DFT results

HSE06 predicts that LaCuP (space group No. 109) has a density of states within about 0.2 eV of the Fermi energy of 0.537 states/eV per atom. r2SCAN predicts that YPdZnGa2 (space group I-4m2) has a density of states within about 0.2 eV of the Fermi energy of 0.493 states/eV per atom, a direction-averaged Drude plasma frequency of 5.743 eV, a ħω_p,ab of 5.501 eV, an intraband plasma frequency ωp (E ∥ c) of 6.199 eV, a bulk resistivity × MFP, directional mean of 11.20 10⁻¹⁶ Ω m² and a (ρλ)_ab of 12.04 10⁻¹⁶ Ω m². r2SCAN gives LuMn2Sb2 (space group P-3m1) a density of states within about 0.2 eV of the Fermi energy of 0.557 states/eV per atom, a shear modulus (VRH average) of 28.67 GPa, a Young's modulus E in the Hill approximation of 74.87 GPa, a largest atomic spin magnetic moment of 4.051 μ_B, a Hill-averaged Poisson ratio of 0.306 and a longitudinal sound velocity vl (polycrystalline) of 3.746 km s⁻¹. HSE06 gives A15 V3Si (-3% uniaxial strain along [110], other dimensions held) a density of states within about 0.2 eV of the Fermi energy of 0.828 states/eV per atom, a strain energy per atom of 4.131 meV atom⁻¹ and a tension-positive uniaxial stress of -6.351 GPa. HSEsol gives α-Ta2C (space group P-3m1) a density of states within about 0.2 eV of the Fermi energy of 0.201 states/eV per atom. r2SCAN predicts that Sc2SeP (space group No. 194) has a density of states within about 0.2 eV of the Fermi energy of 0.460 states/eV per atom. LDA predicts that Hf2SnSe4Te2 (space group P3m1) has a density of states within about 0.2 eV of the Fermi energy of 0.191 states/eV per atom. PBEsol gives TiMo2Ru (space group No. 139) (on the lattice of TiTa2Ru) a density of states within about 0.2 eV of the Fermi energy of 0.578 states/eV per atom. HSE06 predicts that Ba2TaSnO6 (space group No. 123) (at 4 GPa) has a density of states within about 0.2 eV of the Fermi energy of 0.083 states/eV per atom. PBEsol gives PdNi2Ga (space group No. 123) (-1.6% biaxial strain in the (110) plane) a density of states within about 0.2 eV of the Fermi energy of 0.917 states/eV per atom, a Fermi-surface average of vF of 2.581 10⁵ m/s, a spin polarisation near the Fermi level of -36.72 %, a largest atomic spin magnetic moment of 0.321 μ_B, a strain energy per atom of 6.841 meV atom⁻¹ and a mean in-plane stress σ∥ (positive = tensile) of -5.561 GPa. PBEsol predicts that Ba2InSi3 (space group No. 8) (on the lattice of Ba2InGa3) has a density of states within about 0.2 eV of the Fermi energy of 0.589 states/eV per atom, a direction-averaged Drude plasma frequency of 2.493 eV and a bulk resistivity × MFP, directional mean of 28.82 10⁻¹⁶ Ω m². PBEsol predicts that SbGa3P4 (space group No. 156) has a density of states within about 0.2 eV of the Fermi energy of 0.323 states/eV per atom.